* magnesium cobalt pyrophosphate (MgCoP2O7) (space group P-1, no. 2): r²SCAN+U effective mass of holes at 19° to the a-axis 16 m₀, hole effective mass along a direction 22° from [01−1] 36 m₀
* KNaSnF6 (space group P312, no. 149): r²SCAN hole effective mass along the c axis 40 m₀
* RbCuBr6 (space group P-1): r²SCAN+rVV10 hole effective mass along a direction 11° from [1−1−1] 0.58 m₀, hole effective mass along a direction 16° from [11−1] 2.6 m₀, hole effective mass along a direction 20° from [111] 18 m₀
* BaSc2(SeO3)4 (space group P-1, no. 2): r²SCAN hole effective mass mh* at 26° from the b* axis 1.4 m₀, m* of holes at 21° from the normal to (001) 2.8 m₀, effective mass of holes at 34° to the a-axis 5.8 m₀
* C9H7ClN2O2 (space group P-1, no. 2): r²SCAN+rVV10 effective mass of holes at 5° to the a-axis 1.0 m₀, hole effective mass at 3° from the b axis 12 m₀
* KTlReBr6 (space group P-31c, no. 163): r²SCAN+rVV10 mh* (ab plane) 4.7 m₀, hole effective mass along the c axis 2.3 m₀
* Na2PdF5 (space group C2/m, no. 12): r²SCAN hole effective mass along b 0.20 m₀, hole effective mass along the c axis 26 m₀
* NaBaMnCl6 (space group C2, no. 5): r²SCAN+U+rVV10 hole effective mass along a direction 10° from [10−1] 4.5 m₀, hole effective mass along b 13 m₀, hole effective mass along a direction 6° from [101] 24 m₀
* Rb3YPu2O9 (space group P3m1, no. 156): r²SCAN mh* (ab plane) 15 m₀, hole effective mass along the c axis 7.2 m₀
* FrBiCl14 (space group P1): r²SCAN+rVV10 effective mass of holes at 16° to the bc-plane normal 5.1 m₀, hole effective mass mh* at 5° from the b* axis 21 m₀, m* of holes at 14° from the c-axis 40 m₀
* Cs2ReO2Cl4 (space group I4/mmm, no. 139): r²SCAN+rVV10 mh* (ab plane) 4.1 m₀, hole effective mass along the c axis 13 m₀
* osmium disilicide (OsSi2) (space group Cmce, no. 64): r²SCAN hole effective mass along b 0.45 m₀, hole effective mass along the c axis 0.60 m₀, a-axis hole effective mass 0.60 m₀